Computed values

According to r2SCAN+rVV10, Ta3NiSe (P4/nmm) has a formation energy of -0.37 eV per atom.
At the r2SCAN meta-GGA level, PbCdPdBa₅ (Fmmm, no. 69) shows a formation energy of -0.49 eV per atom.